Computed values

A neutral Ra vacancy in Ra2MgMoO6 (Fm-3m) (30-atom cell) was studied in r2SCAN meta-GGA, where its average outward displacement of the defect's nearest neighbors equals 0.030 Å and its maximum host-atom displacement Δr_max equals 0.183 Å.